crystal  space group  method  me* [m_e]
monoclinic Ca3 Ga2 P4  C2/c  r²SCAN  0.42